First-principles data

Compound  Space group  Functional  Remark  Mixing energy relative to Hf$_2$Pb and Hf$_2$Al in the I4/mcm structure [meV/atom]
Hf$_8$AlPb$_3$  #89  r²SCAN  doubtful  -32.18